Computed values

Task: estimate the PET-MAD-S 1.6 (machine-learned potential) result for monoclinic ordered Ca0.2Sr0.8O [C2/m, no. 12].
Answer: volume 16.6 A^3/atom